First-principles data

amorphous InGaZnO₄ surface at a coverage of 6.9 OH per nm², O atom (in C7H12NOZr; bonded to H and Zr) of the adsorbed product of the step O-Zr(C5H5)(NMe2)2* + H2O → O-Zr(C5H5)(NMe2)(OH)* + HNMe2 (earlier: ZrCp(NMe2)3 binds at O-H and loses NMe2 as HNMe2), 0.86 nm⁻² coverage / r²SCAN ΔSCF on r²SCAN+rVV10 geometries (remark: not checked against measurements; one small patch, and a learned potential made the glass; the surface is metastable, as it has a lower form; the product may have lower forms) / O 1s CLS relative to O coordinated to 2 H in an isolated H₂O molecule -4.20 eV / initial-state part of BE(O 1s) − BE(1s of O bonded to 2 H in H₂O gas) -1.00 eV / final-state term of ΔBE(O 1s) vs. gas-phase H₂O (reference O bonded to 2 H) -3.20 eV
HfO₂(-111) (monoclinic, clean surface), band of the C-H stretch of CH3 bonded to N (the lower in wavenumber of 2 such; one mode per cell) at the reacting site after the step SiMe2(NMe2)2 → SiMe2(NMe2)* + NMe2*, cell area 1.3 nm² / rev-vdW-DF2 (remark: the product may have lower forms) / average length of the bonds undergoing the stretching vibration 1.101 angstrom
wurtzite-phase Al₀.₆₇Sc₀.₃₃N(0001) layer between two molybdenum (110) contacts held at the same potential, 8 cation planes thick, ordered alloy with zigzag chains of the rarer cation, bcc Mo strained to fit the film, single domain, with 1/3 F added for each outermost cation at its top interface, at the bottom electrode / PBEsol with a finer k-mesh on r²SCAN+rVV10 geometries (remark: the same calculation in r2SCAN+rVV10 missed its lab check; an interface reacted; includes any change in the interface's bonding) / change in the interfacial barrier E_C − E_F on ferroelectric switching (P away from minus toward the electrode) -0.34 eV
6-layer stack of BN in Ab Bc Ca Bc Ab Bc stacking, stacking written from the bottom layer up, anion sites capitalized / rev-vdW-DF2 with spin-orbit coupling (remark: not checked against measurements) / energy of the valence band top at K measured from the vacuum level above -5.905 eV / share of the VBM partial charge density in layer 1 from the bottom 100 % / share of the VBM partial charge density in layer 2 from the bottom 0.00 % / share of the VBM partial charge density in layer 3 from the bottom 0.00 % / share of the VBM partial charge density in layer 4 from the bottom 0.00 % / share of the VBM partial charge density in layer 5 from the bottom 0.00 %
ordered AlSb₀.₇₅As₀.₂₅ (P-43m, No. 215), carbon substituting for aluminum, chemically ordered alloy / HSE06 (remark: this method missed its lab check on levels) / ZPL position for hole capture by a center of charge 0 0.82 eV / reorganization energy for hole capture by the q = 0 defect 0.16 eV / ⟨ħω⟩ (h⁺ capture, initial q = 0) 28 meV / Huang–Rhys factor (lower bound) for hole capture in the 0 charge state 5.6 / classical barrier ΔE_b for non-radiative hole capture in the 0 charge state 0.71 eV / luminescence band maximum for radiative capture of a hole by the defect with charge 0 0.67 eV
OH-terminated amorphous SiO₂ (4.1 OH nm⁻²), band of the rock of CH3 bonded to Si (mixed with the torsion of OH bonded to Si; the 2nd highest in wavenumber of 3 such; one mode per cell) at the reacting site after the step O-H* + SiMe3(OMe) → O-SiMe2(OMe)* + CH4, cell area 1.5 nm² / r²SCAN+rVV10 (remark: one small patch, and a learned potential made the glass; the product may have lower forms) / weight of the assigned motion in the band 51 %
N on Si's site near the interface of nitrided SiO2 on Si(001), 4.2 Å into the Si from interface 1 / r²SCAN (remark: one site in one model; shallow levels aren't counted) / q(E_F = E_VBM), Si 0.00 e / q at E_F = E_CBM of Si -1 e
phosphorus vacancy near the heterointerface of pseudomorphic In₀.₅Ga₀.₅P grown on GaAs(001), distance into In₀.₅Ga₀.₅P from interface 1: 0.7 Å, first coordination shell of 3 Ga and 1 In / r²SCAN (remark: one site in one model; the same calculation in HSE06 missed its lab check) / thermodynamic charge transition level ε(+1/0) referenced to the GaAs valence band maximum 0.36 eV
surface reaction Mo((CH₃)₃CN)2Cl₂(a) → Mo((CH₃)₃CN)2Cl(a) + Cl(a) on Mo(110) with a preadsorbed Si density of 11.4 nm⁻², surface cell area 1.75 nm² / harmonic transition-state theory on RPBE//rev-vdW-DF2 (remark: the surface itself rearranges; may be too fast, as any rise to the separated fragments isn't counted) / log10 of the reaction probability per incident gas molecule at 300 °C -13.6
beta-gallia (C2/m, No. 12), tungsten substituting for gallium, charge +1, spin 1, on the Ga site with 6 O at a mean 2.00 Å, about C1 symmetry, nucleus: Ga with 4 O at 1.82 to 1.86 Å, 3.41 Å from the atom with the most spin / DD-PBE0 on HSE06 geometries / e²qQ/h for ⁶⁹Ga -22.8 MHz / Voronoi spin population of the atom 0.006 electrons
a-In–Ga–Zn–O with cation ratio In:Ga:Zn = 4:1:1, O atom (bonded to 1 In, 1 Ga and 1 Zn; 3.40 Å from the defect) at an O vacancy (charge 0; the missing O was bonded to 4 In; nearest metals In at 2.0 Å, In at 2.1 Å, In at 2.5 Å, In at 2.7 Å and Ga at 3.4 Å) / r²SCAN (remark: such values missed their lab check; a learned potential made the glass) / NQCC C_Q for ¹⁷O 5.25 MHz / electric field gradient asymmetry parameter 0.70
a-GaZnO (Ga:Zn = 1:5), O atom (bonded to 4 Zn; 3.15 Å from the defect) at an O vacancy holding two H (charge +2; as one H on metal and a hydroxyl; the missing O was bonded to 4 Zn; nearest metals Zn at 1.9 Å, Zn at 2.0 Å, Zn at 2.4 Å, Zn at 2.7 Å and Zn at 3.5 Å) / HSE06 on r²SCAN geometries (remark: such values missed their lab check; a learned potential made the glass) / NQCC C_Q for ¹⁷O -2.65 MHz
elementary step HCO* + * → CH* + O* on Rh(100) / rev-vdW-DF2 (remark: not checked against measurements) / energy of reaction with all species adsorbed separately -0.21 eV
gaseous Cu(hfac)2⁻, singlet, anion of: bis(hexafluoroacetylacetonato)copper / ωB97X-D3(BJ) / center-to-ligand d_min(Cu–O) 2.079 angstrom / longest Cu(center)–O(ligand) distance 2.103 angstrom / smallest angle between two Cu–O bonds at the same Cu atom 90 deg / widest O–Cu–O angle 122 deg
reaction of Zr(OH)F₂–OZr(OH)₃ (model compound for ZrO₂) with HF and the H₃O⁺ ion that cleaves the Zr–O linkage in water, route starting with metal binding of the new group, in 1 M pre-associated etchant with 3 extra explicit solvent waters / ωB97M-V/C-PCM//B3LYP-D4 (remark: this method missed its lab check; the change with temperature is unreliable; the metal has fewer neighbors than in many solids, so may react far more easily than its film; the metal may hold too few waters; ωB97M-V's barriers on metals are below measured ones; forms with a further bridge, which can be much lower, were left out) / common logarithm of the transition-state theory (TST) rate per bond per second with 1 molar pre-associated etchant at 80 °C 5.6
ZnSe (F-43m) with Cl on 3.12% of the Se sites (6.9×10²⁰ cm⁻³), periodic array of neutral dopants, at the undoped r2SCAN lattice, no spin-orbit coupling / HSE06 on r²SCAN geometries (remark: not checked against measurements) / number of conduction-band electrons per donor 1 / theoretical band gap of the pristine host 2.381 eV
Ir(111)-(2×2) with 0.25 ML of O in fcc sites, C atom (bonded to 3 H and B; one of 3 alike) of intact adsorbed BMe3, 0.98 nm⁻² coverage / RPBE ΔSCF on r²SCAN+rVV10 geometries (remark: not checked against measurements) / core-level C 1s binding-energy shift (relative to C bonded to 3 H and B in gaseous BMe3, after adding the adsorbate-free surface's work function) -2.37 eV
a-InZnO (In:Zn = 2:1), O atom (bonded to 3 In and 1 Zn; 3.23 Å from the defect) at an O vacancy (charge +2; the missing O was bonded to 2 In and 1 Zn; nearest metals In at 2.4 Å, Zn at 2.6 Å, In at 2.8 Å, In at 3.0 Å and In at 3.1 Å) / HSE06 on r²SCAN geometries (remark: such values missed their lab check; a learned potential made the glass) / NQCC C_Q for ¹⁷O 2.05 MHz
MFM capacitor at V = 0 (film: Pca21 Hf₀.₅Zr₀.₅O₂ (001), both electrodes: W (110)), 8 cation planes thick, ordered alloy, bcc W strained to fit the film, abrupt single-domain model, polarization counted from cubic fluorite, with Ti in place of all the outermost cations at its top interface, at the bottom electrode / PBEsol on r²SCAN+rVV10 geometries (remark: the same calculation in r2SCAN+rVV10 missed its lab check; includes any change in the interface's bonding) / change in the interfacial barrier E_C − E_F on ferroelectric switching (P away from minus toward the electrode) -0.43 eV
Cl dopant at the coincidence-site-lattice interface between Ru(0001) and two stacked graphene sheets, solute density one per 0.82 nm², 13:16 coincidence cell, 13.9° rotation, graphene strained by -1% and -1% / r²SCAN+rVV10 (remark: not checked against measurements; an idealized interface, with no sites tried inside the graphene) / min E_seg vs. substitutional solute in bulk Ru (E_seg < 0: segregation favored) -3.10 eV
gallium(III) nitride (GaN), oxygen substituting for nitrogen adjacent to an interstitial fluorine atom, charge 0, Cs symmetry, local vibrational mode: the 4th highest of 5, in a phonon gap / r²SCAN (remark: its lab check passed, but had no case like this) / harmonic wavenumber shift Δν on substituting ¹⁸O for ¹⁶O at the defect's oxygen site -19.7 cm⁻¹
a-InGaO (In:Ga = 3:1), O atom (neighbours In at 2.10 Å (which has 5 O), In at 2.13 Å (4 O), In at 2.19 Å (6 O), In at 2.27 Å (7 O); 2.68 Å from the defect) at an O vacancy holding one H (charge +1; as H on metal; the missing O was bonded to 4 In; nearest metals In at 1.9 Å, In at 2.3 Å, In at 2.6 Å, In at 2.8 Å and In at 3.3 Å) / HSE06 ΔSCF on r²SCAN geometries (remark: not checked against measurements; a learned potential made the glass; without the cell's charged background, about 0.2 eV higher per unit of positive charge) / ΔBE(O 1s) relative to the O mean in the defect-free film 0.54 eV
(0001) surface of β-Si₃N₄ bearing 6.0 NH₂ and 6.0 NH per square nanometer, band of the N-H stretch of weakly hydrogen-bonded NH bonded to two Si (one mode per cell) at the reacting site after the step N-H* + MoCl5 → N-MoCl4* + HCl, cell area 1.5 nm² / r²SCAN+rVV10 (remark: such values missed their lab check in r2SCAN+rVV10; other bonds also changed, which the equation doesn't show; the product may have lower forms; rough for a hydrogen-bonded group) / anharmonic wavenumber estimated from a Morse potential 3312 cm⁻¹
NiSi2 (Fm-3m), Al on Ni's site, rich limits set by the pure elements or spontaneous vacancies, ignoring other compounds / r²SCAN (remark: not checked against measurements) / heat of solution of bulk aluminum at the Ni-rich limit 2.40 eV / heat of solution of bulk aluminum at the Si-rich limit 2.06 eV
hexagonal molybdenum(IV) telluride, barium substituting for molybdenum / r²SCAN+rVV10 with HSE06 band edges (remark: a charge may not be stable; a further charge may be stable) / upper limit of the stable charge-state range 1 e
GaAs(110) (clean surface), I atom (bonded to Ga of the surface) of reacted SiH2I2 (split into H2ISi (on As) and I (on Ga)), 0.74 nm⁻² coverage / HSE06 ΔSCF on r²SCAN+rVV10 geometries (remark: its lab check passed, but had no case like this; other products may be lower) / binding energy E_b of the iodine 3d5/2 level with respect to the vacuum level of the surface without adsorbates (calibrated to one measured line) 623.87 eV
gaseous ReO2F3, name: trifluorodioxorhenium / G0W0@ωB97X-D3(BJ)//ωB97X-D3(BJ) (remark: not checked against measurements) / electron binding energy of occupied level 1, numbered downward from the highest with degenerate levels taken together 13.7 eV / electron binding energy of occupied level 2, numbered downward from the highest with degenerate levels taken together 14.3 eV / electron binding energy of occupied level 3, numbered downward from the highest with degenerate levels taken together 14.5 eV / electron binding energy of occupied level 4, numbered downward from the highest with degenerate levels taken together 15.1 eV / electron binding energy of occupied level 5, numbered downward from the highest with degenerate levels taken together 15.5 eV / electron binding energy of occupied level 6, numbered downward from the highest with degenerate levels taken together 15.9 eV
bond-breaking step HCOOH* → HCO* + OH* on Ru(10-15) with a pre-adsorbed PhEt layer of 1.8 nm⁻², 1.69 nm² cell, PhEt: ethylbenzene / harmonic transition-state theory on RPBE//rev-vdW-DF2 (remark: an adsorbed state may be short-lived) / 200 °C forward rate constant, log10(k/s⁻¹) 7.0 / 300 °C forward rate constant, log10(k/s⁻¹) 7.9 / 400 °C forward rate constant, log10(k/s⁻¹) 8.6
amorphous In-Ga oxide (In:Ga = 1:5), O atom (bonded to 3 Ga; 2.98 Å from the defect) at an O vacancy (charge +2; the missing O was bonded to 2 Ga; nearest metals Ga at 2.7 Å, Ga at 2.7 Å, Ga at 2.9 Å, Ga at 2.9 Å and Ga at 3.4 Å) / LAK on r²SCAN geometries (remark: such values missed their lab check; a learned potential made the glass; includes a lasting rearrangement of the glass) / NQCC C_Q for ¹⁷O 5.29 MHz
4H-carborundum (P6₃mc, No. 186), rhodium substituting for carbon, 4H structure, rhodium relaxes away from the quasi-cubic carbon site, net charge -1, ignoring scattering by free carriers, mean over all directions / PBEsol (partly with r²SCAN force constants) + T-matrix and Boltzmann transport (remark: the same calculation in r2SCAN missed its lab check on dopants that give free carriers; the defect's scattering is probably a little low; rough, as it's largely extrapolated to long waves; from a small supercell, whose images affect the defect strongly) / κ_ph (T = 300 K, n_def = 1 × 10²¹ cm⁻³) 45.7 W m⁻¹ K⁻¹
single Nb atom on Se-deficient freestanding monolayer 1T-HfSe₂, with a closest pair of Se atoms removed from the top and bottom surfaces / r²SCAN+rVV10 (remark: this method missed its lab check; the empty opening is metastable) / binding strength at the deepest site, measured from the isolated atom (positive if bound) 5.01 eV / transition-state energy relative to the isolated atom, for passage through the sheet -3.65 eV / most favorable site energy measured from bulk niobium 1.75 eV / energy of the penetration transition state referenced to bulk Nb 3.11 eV / energy relative to an adatom on the pristine sheet at its deepest site -0.96 eV / energy of the penetration transition state referenced to the adatom on the pristine sheet 0.41 eV
a-In–Ga–Zn–O with cation ratio In:Ga:Zn = 3:1:1, O atom (bonded to 2 In and 1 Zn; 3.30 Å from the defect) at interstitial H (charge +1; as a hydroxyl; nearest metals In at 2.6 Å, Ga at 2.7 Å, In at 2.7 Å, In at 2.8 Å and In at 2.8 Å) / LAK on r²SCAN geometries (remark: such values missed their lab check; a learned potential made the glass) / NQCC C_Q for ¹⁷O 5.35 MHz